PBE0-D3(BJ)/SMD//B3LYP-D4 with 12 explicit outer waters predicts that the ligand substitution [Co(H2O)6]²⁺ + CH2N5⁻ ⇄ [Co(CH2N5)(H2O)5]⁺ + H2O in aqueous medium (ligand, in any protonation state: 5-aminotetrazolate) (remark: the same calculation in ωB97M-V/SMD missed its lab check; the method's mean absolute error on like measurements is 2.2 log units) has a base-10 logarithm of the binding constant K at 25 °C of 5.8.
r2SCAN-D4/SMD//B3LYP-D4 with no outer waters predicts that the aqueous-phase ligand exchange between [CeF3(H2O)3] and F⁻ yielding [CeF4(H2O)2]⁻ + H2O (remark: the same calculation in ωB97M-V/SMD missed its lab check; the method's mean absolute error on like measurements is 8.8 log units; Ce's f orbital was held fixed, which can move it by several kJ/mol) has a base-10 logarithm of the binding constant K at 25 °C of 12.4.
PBE0-D3(BJ)/SMD//B3LYP-D4 with no outer waters gives the aqueous-phase ligand exchange equilibrium [Au(H2O)4]³⁺ + C2H3N3 ⇄ [Au(C2H3N3)(H2O)3]³⁺ + H2O (ligand, in any protonation state: 1,2,4-triazole) (remark: the same calculation in ωB97M-V/SMD missed its lab check; the method's mean absolute error on like measurements is 8.8 log units) a base-10 logarithm of the binding constant K at 25 °C of 17.0.
ωB97M-V/C-PCM//B3LYP-D4 with no outer waters gives the complex formation equilibrium CH4N2O + [Cu(H2O)6]²⁺ ⇌ [Cu(CH4N2O)(H2O)5]²⁺ + H2O in aqueous medium (ligand, in any protonation state: urea) (remark: the same calculation in ωB97M-V/SMD missed its lab check) a base-10 logarithm of the binding constant K at 25 °C of 3.8.
PBE0-D3(BJ)/SMD//B3LYP-D4 with no outer waters predicts that the uptake of dissolved C3H3NS by the aqueous [Cu(H2O)4]⁺ cation to form [Cu(C3H3NS)(H2O)3]⁺ with loss of one H2O (ligand, in any protonation state: thiazole) (remark: the same calculation in ωB97M-V/SMD missed its lab check; the method's mean absolute error on like measurements is 8.8 log units) has a base-10 logarithm of the binding constant K at 25 °C of 3.8.
PBE0-D3(BJ)/SMD//B3LYP-D4 with no outer waters predicts that the complexation reaction [Sc(H2O)7]³⁺ + C2O4²⁻ = [Sc(C2O4)(H2O)5]⁺ + 2 H2O in water (ligand, in any protonation state: oxalate) (remark: the same calculation in ωB97M-V/SMD missed its lab check; the method's mean absolute error on like measurements is 8.8 log units) has a base-10 logarithm of the binding constant K at 25 °C of 21.9.
PBE0-D3(BJ)/SMD//B3LYP-D4 with 12 explicit outer waters predicts that the ligand substitution [Mn(H2O)6]²⁺ + C3H3N2⁻ ⇄ [Mn(C3H4N2)(OH)(H2O)4]⁺ + H2O in aqueous medium (ligand, in any protonation state: imidazole) (remark: the same calculation in ωB97M-V/SMD missed its lab check; the method's mean absolute error on like measurements is 2.2 log units) has a base-10 logarithm of the binding constant K at 25 °C of 10.1.
DLPNO-CCSD(T)/CBS//B3LYP-D4 plus ωB97M-V/SMD solvation with no outer waters gives the aqueous-phase ligand exchange equilibrium [Ga(H2O)6]³⁺ + NH2OH ⇄ [Ga(NH2OH)(H2O)5]³⁺ + H2O (ligand, in any protonation state: hydroxylamine) (remark: the same calculation in ωB97M-V/SMD missed its lab check; the method's mean absolute error on like measurements is 9.5 log units) a base-10 logarithm of the binding constant K at 25 °C of 5.9.
ωB97M-V/SMD//B3LYP-D4 with 12 explicit outer waters predicts that the ligand substitution [Al(HO2)(H2O)5]²⁺ + HO2⁻ ⇄ [Al(HO2)2(H2O)4]⁺ + H2O in aqueous medium (ligand, in any protonation state: peroxide) (remark: this method missed its lab check; the method's mean absolute error on like measurements is 1.8 log units) has a base-10 logarithm of the binding constant K at 25 °C of 2.9 and a standard Gibbs free energy of reaction at 25 °C of -16.3 kJ/mol.
r2SCAN-D4/SMD//B3LYP-D4 with no outer waters gives the aqueous equilibrium [Ga(H2O)6]³⁺ + NO3⁻ ⇌ [Ga(NO3)(H2O)5]²⁺ + H2O (ligand, in any protonation state: nitrate) (remark: the same calculation in ωB97M-V/SMD missed its lab check; the method's mean absolute error on like measurements is 8.8 log units) a base-10 logarithm of the binding constant K at 25 °C of 3.4.
PBE0-D3(BJ)/SMD//B3LYP-D4 with no outer waters gives the ligand substitution [In(H3SiO4)(H2O)5]²⁺ + H3SiO4⁻ ⇄ [In(H3SiO4)2(H2O)4]⁺ + H2O in aqueous medium (ligand, in any protonation state: silicate) (remark: the same calculation in ωB97M-V/SMD missed its lab check; the method's mean absolute error on like measurements is 8.8 log units) a base-10 logarithm of the binding constant K at 25 °C of 15.0.
r2SCAN-D4/SMD//B3LYP-D4 with no outer waters predicts that the ligand substitution [Ga(CH3N5)(OH)(H2O)4]²⁺ + CH2N5⁻ ⇄ [Ga(CH3N5)2(OH)2(H2O)2]⁺ + H2O in aqueous medium (ligand, in any protonation state: 5-aminotetrazolate) (remark: the same calculation in ωB97M-V/SMD missed its lab check; the method's mean absolute error on like measurements is 8.8 log units) has a base-10 logarithm of the binding constant K at 25 °C of 10.1.
LC-ωPBE-D3(BJ)/SMD//B3LYP-D4 with no outer waters gives the ligand substitution [Ce(C2H3O2)(H2O)7]²⁺ + C2H3O2⁻ ⇄ [Ce(C2H3O2)2(H2O)6]⁺ + H2O in aqueous medium (ligand, in any protonation state: acetate) (remark: the same calculation in ωB97M-V/SMD missed its lab check; the method's mean absolute error on like measurements is 8.8 log units) a base-10 logarithm of the binding constant K at 25 °C of 5.8.
ωB97M-V/SMD//B3LYP-D4 with no outer waters predicts that the aqueous-phase ligand exchange equilibrium [In(H2O)6]³⁺ + C2H3N3 ⇄ [In(C2H3N3)(H2O)5]³⁺ + H2O (ligand, in any protonation state: 1,2,4-triazole) (remark: this method missed its lab check; the method's mean absolute error on like measurements is 8.1 log units) has a base-10 logarithm of the binding constant K at 25 °C of 1.5 and a standard Gibbs free energy of reaction at 25 °C of -8.5 kJ/mol.
ωB97M-V/C-PCM//B3LYP-D4 with no outer waters gives the stepwise complex formation [SbF4(H2O)]⁻ + F⁻ ⇌ [SbF5]²⁻ + H2O in water (remark: the same calculation in ωB97M-V/SMD missed its lab check) a base-10 logarithm of the binding constant K at 25 °C of 8.8.
PBE0-D3(BJ)/SMD//B3LYP-D4 with no outer waters predicts that the aqueous equilibrium [MnF2(H2O)4]⁺ + F⁻ ⇌ [MnF3(H2O)3] + H2O (remark: the same calculation in ωB97M-V/SMD missed its lab check; the method's mean absolute error on like measurements is 8.8 log units) has a base-10 logarithm of the binding constant K at 25 °C of 18.1.